Calculated properties

compound  system  theory  remark  defect-induced initial-state Si 2p core-level shift for one atom 0.0 Å from the defect center [eV]  mean initial-state O 1s core-level shift (CLS) in binding energy due to the defect for 2 atoms at 1.6 Å from its centre [eV]  defect-induced initial-state O 1s core-level shift for one atom 1.7 Å from the defect center [eV]  defect-induced initial-state Si 2p core-level shift for one atom 3.0 Å from the defect center [eV]  mean initial-state Si 2p core-level shift (CLS) in binding energy due to the defect for 2 atoms at 3.2 Å from its centre [eV]  defect-induced initial-state O 1s core-level shift for one atom 3.5 Å from the defect center [eV]
SiO2 on Si(001) under 1.5% biaxial tension  Si dangling bond (backed by three O) (charge 0; spin moment 1 μB; 3.6 Å into the amorphous SiO2 from the interface; nearest its centre are Si at 0.0 Å, O at 1.6 Å and O at 1.6 Å) in a stack  PBEsol on HSE06 geometries  atoms' shifts narrowly missed their lab check; one small model of the interface  0.27  0.11  0.12  0.02  0.02  0.00